First-principles data

formula  space group  case  method  remark  result
SrTa2O6  C2/m  +2.4% shear strain between [100] and [010]  PET-OMAD-S+D3(BJ) (machine-learned potential)  -  strain energy per atom 1.098 meV atom⁻¹; shearing stress (τ) 1.028 GPa
Al5GaPAs5  P3m1  +1.2% biaxial strain in the (0001) plane  PET-OMAD-S (machine-learned potential)  -  strain energy per atom 3.150 meV atom⁻¹; ⟨σ∥⟩ (tension positive) 1.847 GPa
V2ZnO6  C2  +5.4% shear strain between [010] and [001]  BLYP  -  strain energy per atom 4.050 meV atom⁻¹; shearing stress (τ) 1.663 GPa
Al2GaNP2  P3m1  +0.5% biaxial strain in the (0001) plane  PET-OMAD-S (machine-learned potential)  -  strain energy per atom 0.507 meV atom⁻¹; ⟨σ∥⟩ (tension positive) 0.976 GPa
SnCu4  I4/m  +1.6% biaxial strain in the (001) plane  optB88-vdW  doubtful  strain energy per atom 1.609 meV atom⁻¹
Ga2Al3As3Sb2  Imm2  +3% biaxial strain in the (001) plane  MACE-MPA-0+D3(BJ) (machine-learned potential)  -  strain energy per atom 9.289 meV atom⁻¹; ⟨σ∥⟩ (tension positive) 1.954 GPa
Cd3Mg2Te5  R3m  -3% biaxial strain in the (10-10) plane  PBEsol  -  strain energy per atom 10.94 meV atom⁻¹; ⟨σ∥⟩ (tension positive) -1.718 GPa
NbAs  I41md  +2.4% biaxial strain in the (100) plane, other dimensions held  HISS+SOC  -  strain energy per atom 24.92 meV atom⁻¹; ⟨σ∥⟩ (tension positive) 9.149 GPa
NiPt2Mg  Cmmm  +2.25% shear strain between [010] and [100]  MACE-MPA-0 (machine-learned potential)  -  strain energy per atom 2.156 meV atom⁻¹; shearing stress (τ) 2.130 GPa
TaLi7O6  R3  -1.5% biaxial strain in the (11-20) plane  r2SCAN+SOC  -  strain energy per atom 2.580 meV atom⁻¹; ⟨σ∥⟩ (tension positive) -3.031 GPa
Th2N2Se  P-3m1  +2% uniaxial strain along [1-100], other dimensions held  LAK  -  strain energy per atom 4.608 meV atom⁻¹; applied uniaxial stress (σ > 0 for tension) 3.584 GPa
B8 MgTe  -  +1.5% biaxial strain in the (11-20) plane  PBEsol  -  strain energy per atom 3.222 meV atom⁻¹; ⟨σ∥⟩ (tension positive) 1.319 GPa
zinc-blende CdS  F-43m  -1% uniaxial strain along [001]  vdW-DF-cx  -  strain energy per atom 0.203 meV atom⁻¹; applied uniaxial stress (σ > 0 for tension) -0.269 GPa
InBPSb  R3m  -1% uniaxial strain along [0001]  r²SCAN  -  strain energy per atom 1.266 meV atom⁻¹; applied uniaxial stress (σ > 0 for tension) -1.787 GPa
Nb2Li2Se3S  P3m1  -3% uniaxial strain along [11-20]  PBEsol  -  strain energy per atom 7.922 meV atom⁻¹; applied uniaxial stress (σ > 0 for tension) -5.095 GPa
corundum-type V2O3  R-3c  +2.4% uniaxial strain along [0001], other dimensions held  SevenNet-0 (machine-learned potential)  -  strain energy per atom 4.427 meV atom⁻¹; applied uniaxial stress (σ > 0 for tension) 5.565 GPa
NaAgGa2Te4  I-4  -2.25% biaxial strain in the (001) plane  r²SCAN  -  strain energy per atom 3.208 meV atom⁻¹; ⟨σ∥⟩ (tension positive) -0.724 GPa
ZnMg3O4  C2/m  +1.5% biaxial strain in the (100) plane  rigid-ion Morse (force field)  -  strain energy per atom 4.513 meV atom⁻¹; ⟨σ∥⟩ (tension positive) 5.005 GPa
AlGaB2Sb4  Pmm2  +2% biaxial strain in the (001) plane  PET-OMat-S (machine-learned potential)  -  strain energy per atom 6.058 meV atom⁻¹; ⟨σ∥⟩ (tension positive) 2.022 GPa
AlN  P42/mnm  -1.5% uniaxial strain along [110]  MEAM (force field)  doubtful: it relaxed to a cell whose proportions differ from the given one's by over 8%  strain energy per atom 1.269 meV atom⁻¹; applied uniaxial stress (σ > 0 for tension) -2.502 GPa
CaGeN  P4/nmm  +3% uniaxial strain along [001]  MACE-MPA-0 (machine-learned potential)  -  strain energy per atom 8.986 meV atom⁻¹; applied uniaxial stress (σ > 0 for tension) 5.695 GPa
tetragonal KN3  I4/mcm  -3% uniaxial strain along [100]  MS1  -  strain energy per atom 2.307 meV atom⁻¹; applied uniaxial stress (σ > 0 for tension) -1.181 GPa
In2Ga2AsP2Sb  P2  +2% biaxial strain in the (100) plane  MACE-MPA-0 (machine-learned potential)  -  strain energy per atom 4.635 meV atom⁻¹; ⟨σ∥⟩ (tension positive) 1.394 GPa
AlGaB2N4  R3m  -1% biaxial strain in the (0001) plane  r²SCAN  -  strain energy per atom 3.351 meV atom⁻¹; ⟨σ∥⟩ (tension positive) -6.010 GPa
ZnMgO2  R3m  +2.4% biaxial strain in the (10-10) plane  PBEsol  -  strain energy per atom 7.156 meV atom⁻¹; ⟨σ∥⟩ (tension positive) 4.344 GPa
beta-cristobalite SiO2  I-42d  +4.5% biaxial strain in the (110) plane  r2SCAN+D3(BJ)  -  strain energy per atom 16.56 meV atom⁻¹; ⟨σ∥⟩ (tension positive) 3.941 GPa
half-Heusler TiCoSb  F-43m  +1.6% biaxial strain in the (001) plane  PBEsol  -  strain energy per atom 7.718 meV atom⁻¹; ⟨σ∥⟩ (tension positive) 4.800 GPa
CdCN2  R-3m  +1% biaxial strain in the (0001) plane, other dimensions held  PET-MAD-S 1.6 (machine-learned potential)  -  strain energy per atom 1.388 meV atom⁻¹; ⟨σ∥⟩ (tension positive) 1.649 GPa
FeN4  P-1  -1% biaxial strain in the (001) plane  PET-OMat-S (machine-learned potential)  -  strain energy per atom 2.976 meV atom⁻¹; ⟨σ∥⟩ (tension positive) -6.579 GPa
GeSbSe3  R-3  +0.5% uniaxial strain along [1-100]  LDA  -  strain energy per atom 0.094 meV atom⁻¹; applied uniaxial stress (σ > 0 for tension) 0.279 GPa
InAl3Sb4  Pmm2  +1.6% uniaxial strain along [100], other dimensions held  LDA  -  strain energy per atom 2.214 meV atom⁻¹; applied uniaxial stress (σ > 0 for tension) 1.486 GPa
Nb2LuLaO8  Cm  +2% biaxial strain in the (001) plane  r²SCAN  -  strain energy per atom 7.956 meV atom⁻¹; ⟨σ∥⟩ (tension positive) 4.705 GPa